Relaxed structures from a DFT study of Ir on Ga's site in GaP (F-43m)

They can include metastable forms and reference structures, such as a clean host or a free molecule. Learned potentials proposed many of the starting structures, and made any amorphous part.

A periodic cell (Ga127IrP128, charge +1, net moment 1 μB), relaxed in HSE06:
256
Lattice="-10.9302 10.9302 10.9302 10.9302 -10.9302 10.9302 10.9302 10.9302 -10.9302" pbc="T T T"
P 9.562 9.563 -6.834
Ga 5.462 5.462 -5.461
Ga 10.925 5.475 -5.477
Ga 8.192 8.192 -5.463
P 6.834 4.1 -4.099
P 12.295 4.109 -4.108
P 4.1 6.835 -4.099
P 9.565 6.834 -4.101
P 6.834 9.566 -4.101
P 4.108 12.295 -4.108
Ga 5.475 2.736 -2.729
Ga 10.93 2.739 -2.737
Ga 16.386 2.739 -2.737
Ga 2.735 5.475 -2.729
Ga 8.2 5.467 -2.732
Ga 13.66 5.471 -2.737
Ga 5.466 8.201 -2.732
Ga 10.93 8.199 -2.732
Ga 2.739 10.93 -2.737
Ga 8.199 10.931 -2.732
Ga 5.47 13.66 -2.737
Ga 2.739 16.386 -2.737
P 6.839 1.368 -1.366
P 12.294 1.37 -1.368
P 17.749 1.363 -1.364
P 4.124 4.124 -1.373
P 9.567 4.103 -1.366
P 15.025 4.101 -1.367
P 1.368 6.839 -1.366
P 6.841 6.841 -1.368
P 12.297 6.833 -1.366
P 4.102 9.567 -1.366
P 9.566 9.567 -1.367
P 1.37 12.294 -1.368
P 6.833 12.297 -1.366
P 4.101 15.026 -1.367
P 1.363 17.749 -1.364
P 1.382 1.382 -1.27
Ga 5.48 0.004 0.002
Ga 10.93 0 0
Ga 8.204 2.737 0.002
Ga 13.658 2.736 0
Ga 2.788 2.788 0.028
Ga 0.004 5.481 0.002
Ga 5.483 5.483 0.007
Ga 10.931 5.469 0.002
Ga 2.736 8.204 0.002
Ga 8.203 8.204 0.003
Ga 0 10.93 0
Ga 5.468 10.931 0.002
Ga 2.735 13.658 0
P 1.283 -1.284 1.285
P -1.284 1.283 1.285
P 6.837 -1.367 1.366
P 12.293 -1.369 1.368
P 4.118 1.378 1.365
P 9.566 1.369 1.368
P 15.023 1.366 1.366
P 1.378 4.118 1.365
P 6.84 4.105 1.369
P 12.296 4.102 1.369
P -1.367 6.837 1.366
P 4.105 6.84 1.369
P 9.567 6.835 1.369
P 1.369 9.567 1.368
P 6.835 9.567 1.369
P -1.37 12.293 1.368
P 4.102 12.296 1.369
P 1.366 15.023 1.366
Ga 5.463 -2.727 2.727
Ga 10.928 -2.737 2.737
Ga 16.379 -2.744 2.742
Ga 2.723 0.032 2.706
Ga 8.203 0.001 2.733
Ga 13.657 -0.001 2.733
Ga 19.137 -0.033 2.706
Ga 0.032 2.723 2.706
Ga 5.481 2.743 2.742
Ga 10.931 2.737 2.737
Ga 16.396 2.726 2.727
Ga -2.727 5.464 2.727
Ga 2.743 5.481 2.742
Ga 8.204 5.471 2.738
Ga 13.665 5.465 2.735
Ga 0 8.203 2.733
Ga 5.471 8.204 2.738
Ga 10.933 8.199 2.736
Ga -2.738 10.929 2.737
Ga 2.737 10.931 2.737
Ga 8.199 10.933 2.736
Ga -0.001 13.657 2.733
Ga 5.465 13.665 2.735
Ga -2.744 16.379 2.742
Ga 2.726 16.396 2.727
Ga -0.033 19.136 2.706
P 6.826 -4.096 4.096
P 12.294 -4.105 4.108
P 4.078 -1.362 4.073
P 9.565 -1.367 4.1
P 15.024 -1.366 4.1
P 1.367 1.367 4.096
P 6.836 1.366 4.1
P 12.295 1.367 4.1
P 17.782 1.361 4.073
P -1.362 4.078 4.073
P 4.102 4.102 4.1
P 9.565 4.105 4.108
P 15.034 4.096 4.096
P -4.096 6.826 4.096
P 1.366 6.836 4.1
P 6.834 6.834 4.104
P 12.298 6.834 4.106
P -1.367 9.565 4.1
P 4.105 9.566 4.108
P 9.565 9.566 4.104
P -4.106 12.294 4.108
P 1.366 12.295 4.1
P 6.834 12.298 4.106
P -1.367 15.024 4.1
P 4.095 15.034 4.096
P 1.361 17.782 4.073
Ga 5.461 -5.462 5.462
Ga 10.925 -5.471 5.475
Ga 2.726 -2.726 5.456
Ga 8.193 -2.73 5.462
Ga 13.659 -2.733 5.469
Ga 0 0 5.464
Ga 5.454 0.005 5.453
Ga 10.93 0 5.466
Ga 16.405 -0.005 5.453
Ga -2.726 2.726 5.456
Ga 2.738 2.738 5.467
Ga 8.201 2.732 5.469
Ga 13.666 2.73 5.462
Ga -5.462 5.461 5.462
Ga 0.005 5.455 5.453
Ga 5.468 5.468 5.469
Ga 10.935 5.471 5.475
Ga -2.73 8.194 5.462
Ga 2.732 8.201 5.469
Ga 8.2 8.2 5.469
Ga -5.471 10.925 5.476
Ga 0 10.93 5.466
Ga 5.47 10.935 5.475
Ga -2.733 13.659 5.469
Ga 2.729 13.666 5.462
P 6.828 -6.829 6.833
P 12.302 -6.841 6.849
P 4.093 -4.094 6.823
P 9.562 -4.095 6.832
P 1.365 -1.365 6.828
P 6.821 -1.365 6.822
P 12.296 -1.364 6.832
P -1.365 1.365 6.828
P 4.096 1.364 6.829
P 9.563 1.364 6.832
P -4.094 4.093 6.823
P 1.364 4.096 6.829
P 6.83 4.095 6.831
P 12.298 4.095 6.832
P -6.829 6.829 6.833
P -1.366 6.821 6.822
P 4.095 6.83 6.831
P 9.558 6.84 6.849
P -4.096 9.562 6.832
P 1.364 9.564 6.832
P 6.84 9.558 6.849
P -6.841 12.302 6.849
P -1.365 12.296 6.832
P 4.095 12.298 6.832
Ga 10.919 -8.195 8.217
Ga 8.191 -5.456 8.193
Ga 5.459 -2.73 8.193
Ga 10.928 -2.727 8.198
Ga 2.73 -0.001 8.198
Ga 8.191 0 8.193
Ga -0.001 2.731 8.198
Ga 5.463 2.729 8.198
Ga 10.932 2.727 8.198
Ga -2.73 5.459 8.193
Ga 2.729 5.463 8.198
Ga 8.194 5.455 8.201
Ga -5.456 8.191 8.193
Ga 0 8.191 8.193
Ga 5.455 8.194 8.201
Ga 10.941 8.195 8.217
Ga -8.195 10.919 8.217
Ga -2.728 10.928 8.198
Ga 2.727 10.932 8.198
Ga 8.194 10.941 8.217
P 9.567 -6.819 9.566
P 6.828 -4.096 9.563
P 4.097 -1.367 9.564
P 9.559 -1.364 9.563
P 1.363 1.363 9.564
P 6.827 1.363 9.564
P -1.367 4.097 9.564
P 4.089 4.089 9.562
P 9.561 4.091 9.564
P -4.096 6.829 9.563
P 1.363 6.827 9.564
P 6.806 6.806 9.557
P -6.819 9.567 9.566
P -1.364 9.56 9.563
P 4.09 9.562 9.564
P 9.547 9.548 9.66
Ga 8.208 -8.209 10.896
Ga 5.474 -5.474 10.925
Ga 2.736 -2.737 10.931
Ga 8.194 -2.728 10.93
Ga 0 0 10.933
Ga 5.461 -0.001 10.932
Ga -2.737 2.736 10.931
Ga 2.726 2.726 10.934
Ga 8.193 2.726 10.932
Ga 5.447 5.447 10.938
Ga 10.925 5.449 10.932
Ga -5.474 5.474 10.925
Ga -0.002 5.461 10.932
Ga -8.209 8.208 10.896
Ga -2.728 8.194 10.93
Ga 2.725 8.193 10.932
Ga 5.449 10.926 10.932
Ga 8.142 8.142 10.958
P 6.852 -6.853 12.294
P 4.106 -4.107 12.298
P 1.368 -1.369 12.299
P 6.827 -1.366 12.3
P -1.369 1.368 12.299
P 4.094 1.363 12.3
P -4.107 4.107 12.298
P 1.362 4.095 12.3
P 6.824 4.09 12.299
P -1.366 6.828 12.3
P 4.09 6.825 12.299
P 9.552 6.812 12.295
P -6.853 6.852 12.294
P 6.812 9.552 12.295
Ga 5.465 -2.735 13.665
Ga 2.731 -0.003 13.666
Ga -0.003 2.731 13.666
Ga 5.459 2.726 13.668
Ga -2.735 5.465 13.665
Ga 2.725 5.459 13.668
P 4.095 -1.368 15.036
P 1.364 1.364 15.035
P -1.368 4.096 15.036
P 4.095 4.096 15.035
P 6.827 6.828 15.03
Ga 2.732 -2.733 16.405
Ga 0 0 16.4
Ga -2.733 2.733 16.405
Ga 2.729 2.73 16.399
P 1.36 -1.36 17.781
P -1.361 1.36 17.781
Ir 0 0 21.775

A periodic cell (Ga127IrP128, net moment 2 μB), relaxed in r2SCAN:
256
Lattice="-10.9039 10.9039 10.9039 10.9039 -10.9039 10.9039 10.9039 10.9039 -10.9039" pbc="T T T"
P 12.166 9.621 -9.618
Ga 10.882 8.201 -8.2
Ga 8.176 10.908 -8.169
P 6.815 6.815 -6.814
P 12.26 6.833 -6.833
P 9.533 9.543 -6.808
P 6.809 12.27 -6.805
Ga 5.452 5.452 -5.452
Ga 10.902 5.461 -5.46
Ga 8.176 8.176 -5.448
Ga 5.448 10.903 -5.447
P 6.817 4.09 -4.09
P 12.267 4.094 -4.094
P 4.09 6.817 -4.09
P 9.542 6.815 -4.088
P 6.813 9.541 -4.086
P 4.086 12.267 -4.085
Ga 5.454 2.729 -2.729
Ga 10.904 2.729 -2.729
Ga 16.367 2.72 -2.72
Ga 2.729 5.454 -2.726
Ga 8.179 5.452 -2.725
Ga 13.633 5.451 -2.727
Ga 5.451 8.178 -2.724
Ga 10.905 8.177 -2.725
Ga 2.724 10.903 -2.724
Ga 8.177 10.905 -2.724
Ga 5.451 13.63 -2.723
P 6.813 1.364 -1.364
P 12.268 1.364 -1.364
P 17.735 1.354 -1.355
P 4.097 4.097 -1.367
P 9.541 4.088 -1.363
P 14.998 4.085 -1.364
P 1.362 6.815 -1.363
P 6.818 6.817 -1.363
P 12.269 6.813 -1.363
P 4.088 9.541 -1.361
P 9.542 9.541 -1.362
P 1.362 12.266 -1.362
P 6.814 12.268 -1.361
P 4.086 14.993 -1.361
P 1.369 1.324 -1.325
Ga 5.446 0.002 -0.002
Ga 10.904 0 0
Ga 16.362 -0.004 0.004
Ga 2.726 2.734 -0.008
Ga 8.177 2.725 -0.001
Ga 13.632 2.725 0
Ga 0.003 5.451 0.003
Ga 5.456 5.456 0.001
Ga 10.905 5.45 0
Ga 2.725 8.177 0.001
Ga 8.18 8.179 0.001
Ga -0.001 10.903 0
Ga 5.451 10.904 0.001
Ga 2.725 13.629 0.002
Ga 2.686 19.115 -0.019
P 6.811 -1.361 1.361
P 12.267 -1.364 1.364
P 17.727 -1.364 1.364
P -1.305 1.313 1.383
P 4.084 1.369 1.357
P 9.54 1.361 1.362
P 14.996 1.362 1.363
P 1.363 4.087 1.364
P 6.814 4.089 1.363
P 12.268 4.087 1.362
P -1.363 6.815 1.363
P 4.089 6.815 1.364
P 9.541 6.814 1.363
P 1.364 9.541 1.366
P 6.815 9.541 1.364
P -1.362 12.266 1.363
P 4.089 12.267 1.365
P 1.361 14.993 1.362
P 4.061 17.744 1.356
Ga 5.441 -2.72 2.72
Ga 10.903 -2.728 2.728
Ga 16.36 -2.724 2.724
Ga 2.687 0.019 2.695
Ga 8.176 -0.002 2.725
Ga 13.632 -0.001 2.726
Ga -0.003 2.738 2.737
Ga 5.449 2.726 2.725
Ga 10.904 2.723 2.723
Ga 16.357 2.723 2.729
Ga -2.724 5.453 2.73
Ga 2.724 5.451 2.726
Ga 8.178 5.451 2.726
Ga 13.631 5.45 2.725
Ga 0 8.178 2.727
Ga 5.452 8.178 2.727
Ga 10.904 8.177 2.726
Ga -2.724 10.903 2.725
Ga 2.73 10.904 2.731
Ga 8.178 10.904 2.727
Ga 0.002 13.629 2.726
Ga 5.45 13.632 2.728
Ga -2.728 16.352 2.727
Ga 2.72 16.363 2.722
P 6.806 -4.085 4.085
P 12.266 -4.093 4.093
P 4.062 -1.356 4.065
P 9.539 -1.365 4.089
P 14.994 -1.363 4.089
P 1.357 1.371 4.094
P 6.811 1.361 4.086
P 12.267 1.361 4.088
P -1.367 4.099 4.101
P 4.087 4.089 4.089
P 9.54 4.083 4.085
P 14.993 4.089 4.089
P -4.09 6.815 4.09
P 1.363 6.816 4.091
P 6.814 6.814 4.088
P 12.267 6.813 4.088
P -1.363 9.541 4.09
P 4.096 9.542 4.097
P 9.541 9.54 4.089
P -4.086 12.267 4.086
P 1.365 12.267 4.091
P 6.817 12.268 4.092
P -1.362 14.992 4.089
P 4.086 14.999 4.086
Ga 2.72 -2.722 5.445
Ga 5.437 0.001 5.439
Ga 10.904 5.445 5.446
Ga -5.448 10.903 5.448
Ga 5.451 -5.452 5.452
Ga 10.903 -5.458 5.457
Ga 8.174 -2.728 5.45
Ga 13.63 -2.726 5.451
Ga -0.003 0.001 5.453
Ga 10.903 -0.001 5.451
Ga -2.729 2.729 5.457
Ga 2.726 2.728 5.455
Ga 8.176 2.723 5.45
Ga 13.63 2.724 5.451
Ga -5.453 5.452 5.453
Ga 0.001 5.458 5.459
Ga 5.451 5.451 5.452
Ga -2.726 8.178 5.453
Ga 2.727 8.178 5.453
Ga 8.179 8.174 5.45
Ga 0.001 10.904 5.453
Ga 5.463 10.904 5.463
Ga -2.725 13.629 5.452
Ga 2.729 13.631 5.453
P 6.817 -6.817 6.817
P 12.272 -6.823 6.822
P 4.086 -4.087 6.809
P 9.539 -4.092 6.816
P 1.361 -1.362 6.815
P 6.805 -1.363 6.806
P 12.266 -1.364 6.815
P -1.365 1.364 6.817
P 4.086 1.361 6.815
P 9.539 1.361 6.813
P -4.092 4.091 6.819
P 1.362 4.091 6.818
P 6.812 4.085 6.813
P 12.266 4.086 6.813
P -6.817 6.815 6.815
P -1.364 6.819 6.821
P 4.089 6.815 6.815
P 9.536 6.803 6.804
P -4.09 9.541 6.815
P 1.364 9.542 6.817
P 6.832 9.536 6.83
P -6.807 12.271 6.806
P -1.363 12.267 6.816
P 4.094 12.268 6.818
Ga 10.914 -8.194 8.193
Ga 8.182 -5.459 8.182
Ga 5.451 -2.728 8.176
Ga 10.903 -2.727 8.177
Ga 2.725 -0.002 8.179
Ga 8.173 -0.001 8.173
Ga -0.002 2.727 8.18
Ga 5.451 2.723 8.178
Ga 10.902 2.724 8.177
Ga 8.175 5.447 8.175
Ga 13.629 5.45 8.176
Ga -2.729 5.454 8.181
Ga 2.726 5.453 8.18
Ga -5.456 8.18 8.178
Ga 0 8.181 8.181
Ga 5.453 8.175 8.18
Ga 10.9 8.168 8.165
Ga -2.727 10.904 8.179
Ga 2.729 10.904 8.179
Ga 8.209 10.894 8.202
P 9.55 -6.824 9.547
P 6.817 -4.093 9.54
P 4.09 -1.365 9.541
P 9.538 -1.364 9.538
P 1.362 1.362 9.542
P 6.814 1.361 9.54
P -1.365 4.091 9.543
P 4.086 4.085 9.541
P 9.539 4.087 9.54
P -4.093 6.818 9.543
P 1.363 6.816 9.543
P 6.809 6.805 9.538
P 12.26 6.811 9.533
P -6.82 9.548 9.534
P -1.364 9.542 9.543
P 4.092 9.541 9.542
P 9.597 9.522 9.589
Ir 10.872 -10.871 10.871
Ga 8.21 -8.205 10.913
Ga 5.464 -5.464 10.904
Ga 2.73 -2.731 10.904
Ga 8.178 -2.727 10.904
Ga -0.001 0 10.905
Ga 5.452 -0.001 10.904
Ga -2.732 2.731 10.905
Ga 2.724 2.724 10.905
Ga 8.178 2.724 10.903
Ga 5.448 5.447 10.905
Ga -5.468 5.466 10.903
Ga -0.001 5.453 10.905
Ga 10.901 5.452 10.903
Ga -2.728 8.179 10.906
Ga 2.728 8.178 10.905
Ga 8.176 8.17 10.899
P 6.833 -6.832 12.271
P 4.097 -4.097 12.266
P 1.364 -1.366 12.267
P 6.815 -1.364 12.267
P -1.366 1.366 12.267
P 4.088 1.361 12.267
P -4.099 4.098 12.267
P 1.362 4.089 12.268
P 6.814 4.086 12.267
P -1.365 6.815 12.269
P 4.09 6.815 12.267
P 9.533 6.809 12.265
Ga 5.452 -2.727 13.63
Ga 2.725 -0.001 13.63
Ga -0.001 2.727 13.631
Ga 5.452 2.724 13.63
Ga -2.73 5.454 13.631
Ga 2.726 5.453 13.63
P 4.089 -1.364 14.992
P 1.363 1.363 14.992
P -1.365 4.088 14.995
P 4.09 4.09 14.991
Ga 2.725 -2.726 16.356
Ga 0.003 -0.003 16.356
Ga -2.722 2.722 16.363
Ga 2.729 2.726 16.353
P 1.363 -1.364 17.72
P -1.354 1.357 17.727
Ga 2.726 0.008 19.073

A periodic cell (Ga127IrP128, net moment 2 μB), relaxed in HSE06:
256
Lattice="-10.9302 10.9302 10.9302 10.9302 -10.9302 10.9302 10.9302 10.9302 -10.9302" pbc="T T T"
P 12.189 9.65 -9.647
Ga 10.903 8.223 -8.223
Ga 8.194 10.932 -8.188
P 12.287 6.853 -6.853
P 6.831 6.831 -6.83
P 9.555 9.566 -6.823
P 6.826 12.299 -6.823
Ga 5.465 5.465 -5.465
Ga 10.928 5.476 -5.476
Ga 8.194 8.195 -5.46
Ga 5.462 10.929 -5.46
P 6.833 4.1 -4.1
P 12.297 4.106 -4.106
P 4.099 6.833 -4.099
P 9.565 6.832 -4.097
P 6.83 9.564 -4.095
P 4.096 12.297 -4.095
Ga 5.467 2.735 -2.735
Ga 10.931 2.736 -2.736
Ga 16.407 2.727 -2.727
Ga 2.735 5.467 -2.732
Ga 8.199 5.465 -2.732
Ga 13.666 5.465 -2.735
Ga 5.464 8.198 -2.73
Ga 10.932 8.197 -2.731
Ga 2.73 10.929 -2.731
Ga 8.197 10.931 -2.73
Ga 5.464 13.663 -2.73
Ga 2.733 16.392 -2.735
P 6.83 1.367 -1.367
P 12.297 1.368 -1.368
P 17.777 1.357 -1.358
P 4.106 4.107 -1.37
P 9.564 4.098 -1.366
P 15.035 4.096 -1.368
P 1.365 6.832 -1.366
P 6.834 6.834 -1.366
P 12.299 6.829 -1.366
P 4.098 9.564 -1.364
P 9.565 9.564 -1.365
P 1.365 12.296 -1.365
P 6.83 12.298 -1.364
P 4.096 15.029 -1.365
P 1.378 1.327 -1.328
Ga 5.46 0.002 -0.002
Ga 10.931 0.001 0
Ga 16.401 -0.004 0.004
Ga 2.735 2.742 -0.005
Ga 8.197 2.732 0
Ga 13.665 2.732 -0.001
Ga 0.003 5.465 0.003
Ga 5.469 5.469 0.001
Ga 10.931 5.464 0
Ga 2.732 8.198 0.001
Ga 8.199 8.199 0.001
Ga -0.001 10.929 0
Ga 5.464 10.93 0.002
Ga 2.731 13.662 0.002
Ga 2.69 19.164 -0.023
P 6.827 -1.364 1.365
P 12.296 -1.367 1.367
P 17.768 -1.367 1.367
P -1.307 1.315 1.391
P 4.096 1.374 1.36
P 9.563 1.365 1.365
P 15.031 1.365 1.366
P 1.366 4.098 1.368
P 6.831 4.099 1.366
P 12.298 4.097 1.366
P -1.366 6.832 1.366
P 4.099 6.833 1.367
P 9.564 6.831 1.366
P 1.367 9.564 1.369
P 6.831 9.565 1.367
P -1.365 12.296 1.366
P 4.099 12.297 1.369
P 1.364 15.029 1.366
P 4.067 17.791 1.357
Ga 5.452 -2.726 2.726
Ga 10.93 -2.735 2.735
Ga 16.398 -2.732 2.732
Ga 2.691 0.024 2.698
Ga 8.196 -0.002 2.731
Ga 13.664 0 2.732
Ga -0.001 2.745 2.745
Ga 5.463 2.733 2.732
Ga 10.931 2.73 2.73
Ga 16.397 2.73 2.735
Ga -2.731 5.466 2.736
Ga 2.732 5.466 2.733
Ga 8.198 5.464 2.732
Ga 13.664 5.464 2.732
Ga 0 8.198 2.734
Ga 5.465 8.198 2.734
Ga 10.93 8.197 2.733
Ga -2.731 10.929 2.731
Ga 2.736 10.93 2.737
Ga 8.197 10.931 2.734
Ga 0.001 13.662 2.733
Ga 5.463 13.666 2.735
Ga -2.736 16.391 2.735
Ga 2.725 16.404 2.727
P 6.821 -4.094 4.094
P 12.295 -4.103 4.103
P 4.068 -1.357 4.071
P 9.562 -1.368 4.099
P 15.03 -1.367 4.099
P 1.361 1.375 4.106
P 6.828 1.365 4.096
P 12.297 1.365 4.098
P -1.37 4.108 4.11
P 4.098 4.099 4.1
P 9.563 4.094 4.095
P 15.03 4.098 4.098
P -4.1 6.832 4.099
P 1.367 6.833 4.101
P 6.831 6.831 4.099
P 12.297 6.83 4.097
P -1.366 9.564 4.1
P 4.106 9.565 4.107
P 9.564 9.564 4.099
P -4.096 12.297 4.097
P 1.368 12.297 4.101
P 6.833 12.299 4.102
P -1.365 15.028 4.099
P 4.095 15.037 4.096
Ga 5.464 -5.465 5.465
Ga 10.929 -5.472 5.472
Ga 2.725 -2.727 5.457
Ga 8.193 -2.734 5.463
Ga 13.663 -2.733 5.465
Ga -0.003 0.002 5.467
Ga 5.448 0.001 5.45
Ga 10.929 -0.001 5.464
Ga -2.735 2.735 5.47
Ga 2.733 2.735 5.469
Ga 8.195 2.73 5.464
Ga 13.663 2.73 5.464
Ga -5.466 5.465 5.466
Ga 0.001 5.471 5.472
Ga 5.464 5.465 5.465
Ga 10.931 5.458 5.459
Ga -2.733 8.198 5.466
Ga 2.734 8.199 5.467
Ga 8.199 8.195 5.464
Ga -5.462 10.93 5.461
Ga 0.001 10.93 5.466
Ga 5.477 10.931 5.477
Ga -2.731 13.663 5.466
Ga 2.735 13.665 5.465
P 6.833 -6.833 6.833
P 12.301 -6.84 6.841
P 4.095 -4.095 6.824
P 9.561 -4.102 6.832
P 1.364 -1.365 6.832
P 6.82 -1.366 6.821
P 12.296 -1.367 6.831
P -1.368 1.368 6.834
P 4.096 1.365 6.832
P 9.562 1.364 6.83
P -4.101 4.101 6.835
P 1.366 4.101 6.835
P 6.829 4.095 6.83
P 12.296 4.096 6.829
P -6.833 6.831 6.831
P -1.368 6.835 6.837
P 4.099 6.832 6.832
P 9.56 6.82 6.822
P -4.099 9.564 6.831
P 1.367 9.565 6.833
P 6.85 9.561 6.848
P -6.824 12.3 6.823
P -1.366 12.297 6.832
P 4.104 12.298 6.835
Ga 10.94 -8.215 8.215
Ga 8.202 -5.473 8.202
Ga 5.463 -2.735 8.195
Ga 10.929 -2.734 8.197
Ga 2.731 -0.002 8.199
Ga 8.191 -0.002 8.192
Ga -0.002 2.734 8.2
Ga 5.464 2.73 8.198
Ga 10.929 2.731 8.197
Ga -2.735 5.467 8.201
Ga 2.733 5.466 8.2
Ga 8.195 5.461 8.195
Ga -5.468 8.198 8.197
Ga 0 8.2 8.201
Ga 5.466 8.195 8.2
Ga 10.929 8.186 8.185
Ga -2.734 10.931 8.198
Ga 2.735 10.931 8.199
Ga 8.23 10.921 8.225
P 9.573 -6.84 9.57
P 6.833 -4.102 9.562
P 4.099 -1.369 9.564
P 9.561 -1.367 9.561
P 1.365 1.366 9.565
P 6.83 1.364 9.563
P -1.368 4.101 9.566
P 4.096 4.096 9.564
P 9.562 4.097 9.562
P -4.102 6.835 9.566
P 1.366 6.833 9.566
P 6.826 6.823 9.561
P 12.29 6.826 9.555
P 9.622 9.541 9.613
P -6.835 9.57 9.557
P -1.367 9.565 9.566
P 4.101 9.565 9.565
Ir 10.896 -10.893 10.892
Ga 8.232 -8.226 10.94
Ga 5.478 -5.477 10.93
Ga 2.736 -2.737 10.931
Ga 8.197 -2.734 10.929
Ga -0.001 0.001 10.932
Ga 5.465 -0.001 10.93
Ga -2.739 2.739 10.932
Ga 2.731 2.731 10.931
Ga 8.197 2.731 10.93
Ga -5.483 5.481 10.93
Ga -0.001 5.466 10.932
Ga 5.462 5.461 10.931
Ga 10.927 5.464 10.929
Ga -2.735 8.199 10.932
Ga 2.734 8.199 10.931
Ga 8.195 8.189 10.928
P 6.851 -6.849 12.3
P 4.107 -4.107 12.295
P 1.368 -1.369 12.296
P 6.832 -1.367 12.296
P -1.37 1.37 12.297
P 4.098 1.365 12.296
P -4.111 4.11 12.297
P 1.365 4.099 12.297
P 6.83 4.096 12.296
P -1.368 6.832 12.298
P 4.099 6.832 12.297
P 9.555 6.824 12.295
Ga 5.465 -2.734 13.662
Ga 2.732 -0.001 13.663
Ga -0.002 2.734 13.664
Ga 5.464 2.731 13.663
Ga -2.737 5.467 13.665
Ga 2.732 5.466 13.663
P 4.099 -1.367 15.028
P 1.365 1.367 15.029
P -1.369 4.098 15.032
P 4.099 4.1 15.028
Ga 2.732 -2.733 16.395
Ga 0.003 -0.003 16.395
Ga -2.729 2.729 16.403
Ga 2.735 2.732 16.393
P 1.366 -1.367 17.762
P -1.358 1.36 17.77
Ga 2.735 0.006 19.118
